First-principles data

When an O atom (bonded to 1 In, 1 Ga and 2 Zn; 3.21 Å from the defect) at an O vacancy (charge 0; the missing O was bonded to 2 Ga and 2 Zn; nearest metals Ga at 1.4 Å, Zn at 1.6 Å, Zn at 2.3 Å, Ga at 2.4 Å and Zn at 3.5 Å) in InGaZnO4 in the amorphous state is calculated with r²SCAN (remark: not checked against measurements; a learned potential made the glass; with the core hole its sign may differ), the O 1s XPS binding energy shift (initial-state approximation) referenced to the mean of all O sites in the defect-free film is 0.35 eV and the O 1s BE shift (initial state only, same atom, defective minus pristine) is -0.23 eV.